DFT results

When NaMoSO (space group R3m) is calculated with DFT (PBEsol), the heat of formation is -1.2 eV atom⁻¹. We ran r2SCAN+rVV10 on aluminium nitride (space group Pa-3) (remark: doubtful: it includes the strain energy of another functional's geometry) and found that its heat of formation is -1.3 eV atom⁻¹. As measured, AlN (hexagonal, P63mc) has a formation enthalpy of -318.6 kJ/mol. We ran rev-vdW-DF2 on Ti<sub>3</sub>Nb (space group Pm-3m) and found that its heat of formation is 0.1 eV atom⁻¹. We ran PET-MAD-S 1.6 (machine-learned potential) on CaAuBi (space group F-43m) and found that its heat of formation is -0.8 eV atom⁻¹. When Pb<sub>3</sub>C<sub>2</sub>Ge (space group Cm) is calculated with PBE+D3, the heat of formation is 1.2 eV atom⁻¹. We ran LAK on GeSiO4 (space group Pmma) (remark: doubtful: it includes the strain energy of another functional's geometry) and found that its heat of formation is -2.3 eV atom⁻¹. When AlGaN2 (space group P3m1) is calculated with MACE-MPA-0 (machine-learned potential), the heat of formation is -1.0 eV atom⁻¹. When Ge<sub>2</sub>Ga<sub>2</sub>Te<sub>5</sub> (space group P-3m1) is calculated with DFT-LDA, the heat of formation is -0.1 eV atom⁻¹.